Simulation summary

[DD-PBE0] interstitial H in amorphous InGaZnO4, 168-atom sample no. 1, Fermi level at the conduction band minimum, against ½H2 (remark: a learned potential made the glass; the activation energy is too high, to judge by measurements; the highest saddle's energy is only estimated): formation plus migration energy for long-range diffusion, from the lowest-energy site, charge state +1 = 0.79 eV